1. zinc-blende SiGe in F-43m, Tc on Si's site, an ordered alloy, charge 0, spin 1/2, about D2d symmetry, nucleus: Tc with 4 Ge at 2.42 to 2.43 Å, part of the defect and with the most spin: HSE06 (remark: transition-metal guests' couplings missed their lab check; the orbital term is left out, and may be large) A_iso(⁹⁹Tc) -198 MHz, technetium-99 anisotropic hyperfine coupling b (A∥ = a + 2b) 98.9 MHz
2. rutile TiO2 in P42/mnm, Tc on Ti's site, charge -2, spin 3/2, about Cs symmetry, nucleus: Tc with 6 O at 1.97 to 2.06 Å, part of the defect and with the most spin: r²SCAN on HSE06 geometries (remark: transition-metal guests' couplings missed their lab check; this charge is never the stable one; the orbital term is left out, and may be large) A_iso(⁹⁹Tc) -250 MHz, technetium-99 anisotropic hyperfine coupling b (A∥ = a + 2b) 33.3 MHz